First-principles data

crystal	symmetry	case	method	substitution energy E_sub [eV]
Mg9In2Al	P4/mmm	Ga on the Mg site (site 1 of 4), substituted fraction x = 1/36	DFT-LDA	-0.13